First-principles data

ordered Ta0.75Nb0.25SiC2 (space group P3m1, #156), neutral Nb on the Si site (site 2 of 4), 48-atom cell by r2SCAN meta-GGA → density of states within about 0.4 eV of the Fermi level 0.192 states/eV per atom
TaW2MoS8 (space group P-6m2, #187), substitutional Te on the S site (site 4 of 4), 1 in 24 by PBE+D3(BJ) → density of states within about 0.4 eV of the Fermi level 0.186 states/eV per atom
ordered Hf0.2Zr0.8N (space group I4/m, #87), neutral N self-interstitial, 30-atom cell by SCAN → density of states within about 0.4 eV of the Fermi level 0.268 states/eV per atom
ordered Ge0.5SiSn0.5C (space group I-4m2, #119), substitutional Sb on the Sn site, 1 in 5 by DFT (PBE) → density of states within about 0.4 eV of the Fermi level 0.129 states/eV per atom
HfZrNbN3 (space group I4mm, #107) by r2SCAN meta-GGA (remark: doubtful) → density of states within about 0.4 eV of the Fermi level 0.299 states/eV per atom
Fe2Ni (space group P-3m1, #164), substitutional Mo on the Fe site, 1 in 18 by DFT (PBE) (remark: doubtful) → density of states within about 0.4 eV of the Fermi level 1.208 states/eV per atom, spin polarisation near the Fermi level -47.39 %, net spin moment of the cell 46.58 μB, largest spin moment on one atom 2.558 μB
LiIr3 (space group Imm2, #44) by TPSS → density of states within about 0.4 eV of the Fermi level 0.664 states/eV per atom
TiWAl2Sn2 (space group Cc) by DFT (PBEsol) → density of states within about 0.4 eV of the Fermi level 0.543 states/eV per atom
TiMoN2 (space group P-3m1, #164) by DFT-LDA → density of states within about 0.4 eV of the Fermi level 0.335 states/eV per atom
Sc5MnAl2C2 (space group I4/mmm, #139) by r2SCAN meta-GGA → density of states within about 0.4 eV of the Fermi level 0.335 states/eV per atom, spin polarisation near the Fermi level 16.85 %, largest spin moment on one atom 3.692 μB
iridium oxide (space group P42/mnm, #136) by BLYP → density of states within about 0.4 eV of the Fermi level 0.494 states/eV per atom
La2H5 (space group I41/amd, #141) by revPBE → density of states within about 0.4 eV of the Fermi level 0.185 states/eV per atom
MoSi2-type Hf2Cu (space group I4/mmm), Pt substituting for Cu, under -0.8% of biaxial strain in the (001) plane, 1 in 9 by vdW-DF-cx → density of states within about 0.4 eV of the Fermi level 0.556 states/eV per atom
CoCuAl2 (space group P4/mmm, #123) by DFT-LDA → density of states within about 0.4 eV of the Fermi level 0.453 states/eV per atom, largest spin moment on one atom 0.001 μB
Nb8CN5 (space group C222, #21) by PW91 → density of states within about 0.4 eV of the Fermi level 0.420 states/eV per atom
bcc iron by DFT (PBE) → density of states within about 0.4 eV of the Fermi level 0.934 states/eV per atom, spin polarisation near the Fermi level 31.61 %, largest spin moment on one atom 2.183 μB, Drude plasma energy (mean over directions) 6.720 eV, resistivity times mean free path, ρλ (mean over directions) 5.388 10⁻¹⁶ Ω m² [experiment: ordered moment 2.18 μB (for Fe, net of 3d and 4s parts, neutron diffraction), plasma energy 4.1 eV]
Ti6Ni7Ga16 (space group Fm-3m, #225), neutral Ni vacancy defect (site 1 of 2), 29-atom cell by optB88-vdW → density of states within about 0.4 eV of the Fermi level 0.512 states/eV per atom
SnSiGe2 (space group R3m), neutral Ge vacancy (next to 1 Si and 3 Sn), 28-atom cell by DFT-LDA → density of states within about 0.4 eV of the Fermi level 0.229 states/eV per atom
Nb4C5 (space group I4/m) by DFT-LDA → density of states within about 0.4 eV of the Fermi level 0.408 states/eV per atom
TaMoN2 (space group P-3m1, #164), substitutional P on the N site (site 2 of 2), 12.5% P by DFT (PBE) → density of states within about 0.4 eV of the Fermi level 0.428 states/eV per atom
RuCoNi (space group P3m1, #156), substitutional Au on the Ru site, 25% Au by DFT (PBE) → density of states within about 0.4 eV of the Fermi level 1.393 states/eV per atom, spin polarisation near the Fermi level -35.74 %, net spin moment of the cell 10.16 μB, largest spin moment on one atom 1.763 μB
ZnNiCr4Se8 (space group F-43m, #216) by DFT (PBE) (remark: doubtful) → density of states within about 0.4 eV of the Fermi level 0.398 states/eV per atom, spin polarisation near the Fermi level 74.03 %, largest spin moment on one atom 2.878 μB, energy of mixing from NiCr2Se4 and ZnCr2Se4 in the Fd-3m structure 9.355 meV/atom
ordered Zr0.5Ti0.5C (space group R-3m, #166), substitutional Mg on the Ti site, 1 in 7 by DFT (PBEsol) → density of states within about 0.4 eV of the Fermi level 0.258 states/eV per atom
AuInO2 (space group R-3m, #166), substitutional N on the O site, 25% N by optB86b-vdW → density of states within about 0.4 eV of the Fermi level 0.464 states/eV per atom
TiMoS2Te2 (space group P3m1, #156) by rev-vdW-DF2 → density of states within about 0.4 eV of the Fermi level 0.440 states/eV per atom
ordered W1.5Mo0.5Ru (space group Amm2, #38) by DFT (PBE) (remark: doubtful: the average over energy may be far from the value at the Fermi level itself, and can even change the other way) → density of states within about 0.4 eV of the Fermi level 0.836 states/eV per atom
niobium disulfide, substitutional Te on the S site in a sheet, 1 in 24 by PW91 → density of states within about 0.4 eV of the Fermi level 0.478 states/eV per atom
tin monoxide, substitutional In on the Sn site in a sheet, 12.5% In by DFT (PBEsol) (remark: doubtful: the average over energy may be far from the value at the Fermi level itself, and can even change the other way) → density of states within about 0.4 eV of the Fermi level 0.182 states/eV per atom
face-centered cubic gold by r2SCAN meta-GGA → density of states within about 0.4 eV of the Fermi level 0.304 states/eV per atom
Ru2Pt (space group Immm, #71), neutral Pt vacancy defect, 27-atom cell by DFT (PBE) → density of states within about 0.4 eV of the Fermi level 0.948 states/eV per atom
AuAg12In3 (space group Pmmm, #47), substitutional Cd on the Ag site (site 5 of 5), 8.33% Cd by WC → density of states within about 0.4 eV of the Fermi level 0.296 states/eV per atom
Ti2PtNiSi2 (space group Pmn21), neutral Si vacancy (next to 3 Ni, 1 Pt and 5 Ti), 24-atom cell by r2SCAN meta-GGA → density of states within about 0.4 eV of the Fermi level 0.602 states/eV per atom